crystal & space group & case & functional & remark & result \\
\hline
Ga9 Mn3 Y1 & C2/m & - & r2SCAN & - & density of states within about 0.4 eV of the Fermi level 0.428 states/eV per atom; spin polarisation near the Fermi level -25.87 %; largest spin moment on one atom 3.236 μB \\
Au2 P4 Pb3 Zn2 & P$\bar{3}$m1 & [11$\bar{2}$0]–[0001] shear strain: +3.6% & PBEsol & - & density of states within about 0.4 eV of the Fermi level 0.198 states/eV per atom; energy relative to the unstrained cell 2.554 meV/atom; shear stress 1.062 GPa \\
Bi2 Ge3 Te6 & R3m & uniaxial [11$\bar{2}$0] strain of -0.75% & r2SCAN+rVV10 & - & density of states within about 0.4 eV of the Fermi level 0.245 states/eV per atom; energy relative to the unstrained cell 0.290 meV/atom; uniaxial stress, positive in tension -0.401 GPa \\
Fe5CoGa2 & Pbam & - & PBEsol & - & density of states within about 0.4 eV of the Fermi level 0.753 states/eV per atom; spin polarisation near the Fermi level -50.32 %; largest spin moment on one atom 2.390 μB \\
ordered LaCoSi$_{0.5}$Ge$_{0.5}$P & P2$_{1}$/m & ferromagnetic configuration & HISS & - & density of states within about 0.4 eV of the Fermi level 0.277 states/eV per atom; spin polarisation near the Fermi level 25.68 %; largest spin moment on one atom 1.753 μB \\
Mg1 Pt9 Zr2 & P4/mmm & ε$_{biax}$ = +2% in the (110) plane & HSE06 & - & density of states within about 0.4 eV of the Fermi level 0.446 states/eV per atom; energy relative to the unstrained cell 15.67 meV/atom; mean in-plane stress, positive in tension 7.682 GPa \\
Co3 Hf8 Ni1 & P4/mmm & - & PBEsol & - & density of states within about 0.4 eV of the Fermi level 1.028 states/eV per atom; spin polarisation near the Fermi level -8.30 %; largest spin moment on one atom 0.541 μB \\
Ag2 Ti1 V3 Zr6 & Pmm2 & - & PBEsol & doubtful & density of states within about 0.4 eV of the Fermi level 1.318 states/eV per atom; spin polarisation near the Fermi level -0.36 %; largest spin moment on one atom 0.602 μB; energy relative to the I4mm order 1.071 meV/atom \\